DFT results

non-crystalline (HfO2)0.55(ZrO2)0.29(SiO2)0.16 / r2SCAN+rVV10 (remark: a learned potential made the glass) / site-averaged Hf Born charge 4.98 e / site-averaged O Born charge -2.40 e / site-averaged Si Born charge 3.59 e / site-averaged Zr Born charge 5.10 e
non-crystalline (La2O3)0.51(Nb2O5)0.49 / r2SCAN+rVV10 (remark: a learned potential made the glass) / site-averaged La Born charge 4.38 e / site-averaged Nb Born charge 5.47 e / site-averaged O Born charge -2.46 e